Computed values

| compound | symmetry | case | method | strong-absorption edge at α = 10 × 10⁴ cm⁻¹ [eV] | R(589 nm) [%] | index of refraction n for 589 nm light | Im(ñ) at 589 nm | index of refraction n for 193 nm light | Im(ñ) at 193 nm |
|---|---|---|---|---|---|---|---|---|---|
| SnS2O6 | P-3m1 | - | DD-RSH-CAM | 6.301 | 6.261 | 1.667 | 0.000 | 2.290 | 0.375 |
| Ag2Li2TiS4 | I-42m | +2% uniaxial strain along [001] | HSE06 | 3.377 | 16.96 | 2.401 | 0.000 | 1.386 | 0.888 |
| orthorhombic HfO3 | #63 | +1% biaxial strain in the (010) plane, other dimensions held | r2SCAN+D3(BJ) | 6.352 | 11.25 | 2.009 | 0.000 | 2.687 | 0.192 |
| Ruddlesden-Popper Ba2ZrO4 | - | +2% uniaxial strain along [001] | OFR2 | 4.215 | 14.44 | 2.226 | 0.000 | 2.165 | 1.101 |
| tetragonal Li2TlAsS4 | #121 | +1% biaxial strain in the (100) plane | r²SCAN | 3.189 | 21.29 | 2.711 | 0.074 | 2.246 | 1.913 |
| tetragonal CdAs2 | #98 | -1% biaxial strain in the (110) plane | PBEsol | 1.564 | 51.05 | 5.350 | 1.842 | 1.141 | 2.251 |
| SrCuSF | P4/nmm | - | MS2 | 3.151 | 19.30 | 2.565 | 0.065 | 2.222 | 0.693 |
| monoclinic CdBe2S3 | #9 | on the lattice of MgBe2S3 | PBEsol | 3.760 | 20.43 | 2.650 | 0.000 | 3.013 | 2.157 |